Formula	Symmetry	Method	Result
V₃PtC	R-3m	DFT-r2SCAN	states at the Fermi level per eV per atom of its element (V 3d) 0.47; states at the Fermi level per eV per atom of its element (Pt 5d) 0.17; states at the Fermi level per eV per atom of its element (C 2p) 0.031
Sr₄MgAg	P2₁/m	DFT-r2SCAN	states at the Fermi level per eV per atom of its element (Sr 4d) 0.85; states at the Fermi level per eV per atom of its element (Ag 4d) 0.024
Ti₄VZn₅	Pmmm	DFT-r2SCAN	states at the Fermi level per eV per atom of its element (Ti 3d) 0.85; states at the Fermi level per eV per atom of its element (V 3d) 0.69; states at the Fermi level per eV per atom of its element (Zn 3d) 0.015
SrLaPd	C2/m	DFT-r2SCAN	states at the Fermi level per eV per atom of its element (Sr 4d) 0.55; states at the Fermi level per eV per atom of its element (La 5d) 1.01; states at the Fermi level per eV per atom of its element (La 4f) 0.088; states at the Fermi level per eV per atom of its element (Pd 4d) 0.11
BaLa₂Rh	R3m	DFT-r2SCAN	states at the Fermi level per eV per atom of its element (Ba 5d) 0.88; states at the Fermi level per eV per atom of its element (La 5d) 0.72; states at the Fermi level per eV per atom of its element (La 4f) 0.063; states at the Fermi level per eV per atom of its element (Rh 4d) 0.071
CeSnOS2	P4/nmm	DFT-r2SCAN	states at the Fermi level per eV per atom of its element (Ce 5d) 0.051; states at the Fermi level per eV per atom of its element (Ce 4f) 3.41; states at the Fermi level per eV per atom of its element (Sn 5s) 0.30; states at the Fermi level per eV per atom of its element (Sn 5p) 0.15; states at the Fermi level per eV per atom of its element (O 2p) 0.036; states at the Fermi level per eV per atom of its element (S 3p) 0.25
La₅Ag₂Sb	I4/mcm	DFT-r2SCAN	states at the Fermi level per eV per atom of its element (La 5d) 1.21; states at the Fermi level per eV per atom of its element (La 4f) 0.11; states at the Fermi level per eV per atom of its element (Ag 4d) 0.068; states at the Fermi level per eV per atom of its element (Sb 5s) 0.031; states at the Fermi level per eV per atom of its element (Sb 5p) 0.14
La₃FeIn₃Ge₂	P-62m	DFT-r2SCAN	states at the Fermi level per eV per atom of its element (La 5d) 0.55; states at the Fermi level per eV per atom of its element (La 4f) 0.049; states at the Fermi level per eV per atom of its element (Fe 3d) 0.73; states at the Fermi level per eV per atom of its element (In 5s) 0.022; states at the Fermi level per eV per atom of its element (In 5p) 0.15; states at the Fermi level per eV per atom of its element (Ge 4s) 0.013
UFe₅Si₃	P4/mmm	DFT-r2SCAN	states at the Fermi level per eV per atom of its element (U 6d) 0.57; states at the Fermi level per eV per atom of its element (U 5f) 0.62; states at the Fermi level per eV per atom of its element (Fe 3d) 0.81; states at the Fermi level per eV per atom of its element (Si 3p) 0.18
RbCe₂S₄	Pnma	r²SCAN+rVV10	states at the Fermi level per eV per atom of its element (Ce 5d) 0.009; states at the Fermi level per eV per atom of its element (Ce 4f) 5.29; states at the Fermi level per eV per atom of its element (S 3p) 0.011
La₄RhAu	P4/mcc	DFT-r2SCAN	states at the Fermi level per eV per atom of its element (La 5d) 0.95; states at the Fermi level per eV per atom of its element (La 4f) 0.091; states at the Fermi level per eV per atom of its element (Rh 4d) 0.33; states at the Fermi level per eV per atom of its element (Au 5d) 0.057
Ti₃RhPd₂	Pmmm	DFT-r2SCAN	states at the Fermi level per eV per atom of its element (Ti 3d) 1.37; states at the Fermi level per eV per atom of its element (Rh 4d) 0.35; states at the Fermi level per eV per atom of its element (Pd 4d) 0.26
CeGa₆	P4/nbm	DFT-r2SCAN	states at the Fermi level per eV per atom of its element (Ce 5d) 0.24; states at the Fermi level per eV per atom of its element (Ce 4f) 0.34; states at the Fermi level per eV per atom of its element (Ga 4s) 0.024; states at the Fermi level per eV per atom of its element (Ga 4p) 0.075
Cs2Ni2US4	C2/m	DFT-r2SCAN	states at the Fermi level per eV per atom of its element (Ni 3d) 1.06; states at the Fermi level per eV per atom of its element (U 6d) 0.22; states at the Fermi level per eV per atom of its element (U 5f) 0.91; states at the Fermi level per eV per atom of its element (S 3p) 0.13
La₆SnO₁₂	P-1	DFT-r2SCAN	states at the Fermi level per eV per atom of its element (La 5d) 0.016; states at the Fermi level per eV per atom of its element (La 4f) 0.020; states at the Fermi level per eV per atom of its element (Sn 5s) 0.001; states at the Fermi level per eV per atom of its element (Sn 5p) 0.002; states at the Fermi level per eV per atom of its element (O 2p) 0.28
BaCaGa	C2/m	DFT-r2SCAN	states at the Fermi level per eV per atom of its element (Ba 5d) 0.54; states at the Fermi level per eV per atom of its element (Ca 3d) 0.32; states at the Fermi level per eV per atom of its element (Ga 4s) 0.034; states at the Fermi level per eV per atom of its element (Ga 4p) 0.50
Pd2VTe6	C2/m	r²SCAN+rVV10	states at the Fermi level per eV per atom of its element (Pd 4d) 0.14; states at the Fermi level per eV per atom of its element (V 3d) 0.60; states at the Fermi level per eV per atom of its element (Te 5s) 0.013; states at the Fermi level per eV per atom of its element (Te 5p) 0.36
NiPd9Cu2	P4/mmm	DFT-r2SCAN	states at the Fermi level per eV per atom of its element (Ni 3d) 0.89; states at the Fermi level per eV per atom of its element (Pd 4d) 1.14; states at the Fermi level per eV per atom of its element (Cu 3d) 0.16
Li₂ScTiS₄	P2/m	DFT-r2SCAN	states at the Fermi level per eV per atom of its element (Sc 3d) 0.084; states at the Fermi level per eV per atom of its element (Ti 3d) 0.86; states at the Fermi level per eV per atom of its element (S 3p) 0.044